| crystal | symmetry | case | theory | remark | result |
|---|---|---|---|---|---|
| α-AlF3(01-12) with one added AlF3 unit | - | reaction Al(CF3COO)* + 2 F* → AlF2(CF3COO)(g) at the added Al atom (originally bonded to 5 F), 1.92 nm² cell | HSE06-D3(BJ)//r2SCAN+rVV10 | not checked against measurements; a state may be metastable | desorption energy of the etching product 3.12 eV |
| (101)-oriented alpha-cristobalite SiO₂ with 4.9 Q3 Si-OH surface sites per nm² | - | band of the antisymmetric Hf-O stretch of OH bonded to Hf (one mode per cell) at the reacting site before the step Hf-O-H* + Ti(OMe)4 → Hf-O-Ti(OMe)3* + MeOH (earlier: HfCl4 binds at O-H and loses Cl as HCl, then H2O replaces the grafted group's Cl with OH, releasing HCl (three times)), 1.6 nm² supercell | r2SCAN+rVV10 | such values missed their lab check in r2SCAN+rVV10; less sure, as it couples to atoms that were held | harm. freq. 552 cm⁻¹; ν̃_harm with H replaced by ²H 535 cm⁻¹ |
| intermediate in the gas-phase reaction Pt(CH₃)₂(CO)₂ + Si₂H₆ → Pt(SiH₃)(CH₃)(CO)₂ + SiH₃CH₃ | - | singlet state, reacting bonds present: old Pt–C and new Pt–Si only | PW6B95-D3(BJ)//ωB97X-D3(BJ) | not checked against measurements | H_rel (298 K, separated reactants as zero) -10.1 kJ mol⁻¹ |
| bare Al(111) | - | Cl atom (bonded to Al of the surface) of the adsorbed product of the step TiCl4 → TiCl3* + Cl*, coverage 0.91 per nm² | r2SCAN ΔSCF on r2SCAN+rVV10 geometries | its lab check passed, but had no case like this; the product may have lower forms | binding energy of the Cl 2p3/2 photoemission line (zero at the Fermi level, calibrated using one measured line) 198.11 eV |
| bixbyite In2O3 | Ia-3 | Ti on In's site next to a vacancy of In, on the In site with 6 O neighbours at a mean 2.18 Å and the In site with 6 O neighbours at a mean 2.19 Å, net spin 1 μB at charge +1 and 0 μB at charge 0 | HSE | one charge is never the lowest (negative U); such energies were too low in their lab check | vertical excitation energy from the defect level to the CBM, initial charge state 0 2.17 eV |
| zinc-blende GaP | F-43m | O on P's site next to Si on Ga's site, charge -1, spin 1/2, about C1 symmetry, nucleus: P with 4 Ga at 2.35 to 2.57 Å, 2.57 Å from the atom with the most spin | r2SCAN on HSE06 geometries | this charge is never the stable one | site spin magnetisation (Voronoi-cell integration) 0.043 electrons |
| SiCl₄ adsorbate on Si-terminated Mo₃Si(110) bearing 8.9 O atoms nm⁻² | - | 1.35 nm² surface supercell | optB88-vdW//rev-vdW-DF2 | the same calculation in rev-vdW-DF2 missed its lab check on clean surfaces; the layer has a lower arrangement that the search missed | adsorption energy (negative values indicate binding) -0.62 eV; ΔE_ads relative to the clean surface (positive = weaker adsorption) -0.08 eV |
| Mn substituting for Ru at the Σ7 (321)[-111] symmetric tilt grain boundary in CsCl-type RuAl | - | 3.0 solute atoms per nm² | r²SCAN | - | nearest-neighbor Mn-Al distance (shortest) 2.51 Å; nearest-neighbor Mn-Ru distance (shortest) 2.66 Å; net atomic charge of the Mn solute from Bader analysis -0.25 e; GB expansion along the plane normal, referenced to the clean GB 0.00 Å; Mn solute magnetic moment 3.33 Bohr magnetons |